Computed values

compound & system & theory & remark & result \\
\hline
gaseous Si2H5Cl & name: chlorodisilane & ωB97M-V//ωB97X-D3(BJ) & - & vertical ionization energy 10.38 eV; adiabatic IE 9.55 eV; adiabatic electron affinity EA_ad 0.14 eV \\
gaseous Me2S & name: dimethyl sulfide & B2GP-PLYP-D3(BJ)//ωB97X-D3(BJ) & - & vertical ionization energy 8.62 eV; adiabatic IE 8.52 eV \\
gaseous AsH2(OtBu) & name: (tert-butoxy)arsine & CCSD(T)//ωB97X-D3(BJ) & not checked against measurements & vertical ionization energy 9.83 eV \\
gaseous PtOCl2 & name: dichlorooxoplatinum & PBE0-D3(BJ)//ωB97X-D3(BJ) & not checked against measurements; a ground state's spin is unsure; lacks the spin-orbit correction & vertical ionization energy 10.42 eV \\
gaseous SiCl3(dmp) & name: trichloro(3-dimethylaminopropyl)silane & ωB97M-V//ωB97X-D3(BJ) & not checked against measurements & vertical ionization energy 8.62 eV; adiabatic IE 7.74 eV; adiabatic electron affinity EA_ad 0.28 eV; VDE (anion) 2.20 eV \\
gaseous ZnH(SiH3) & name: hydrido(silyl)zinc & CCSD(T)//ωB97X-D3(BJ) & not checked against measurements & vertical ionization energy 9.61 eV; adiabatic IE 9.05 eV; adiabatic electron affinity EA_ad 0.04 eV; VDE (anion) 0.69 eV \\
gaseous BH3(OMe2) & name: (dimethyl ether)trihydridoboron & CCSD(T)//ωB97X-D3(BJ) & not checked against measurements & vertical ionization energy 10.64 eV; adiabatic IE 9.03 eV \\
gaseous Rh(Me-amd)(CO)2 & name: dicarbonyl(N,N'-dimethylacetamidinato)rhodium & ωB97M-V//ωB97X-D3(BJ) & not checked against measurements & vertical ionization energy 7.59 eV; adiabatic IE 7.15 eV; adiabatic electron affinity EA_ad 0.26 eV; VDE (anion) 1.24 eV \\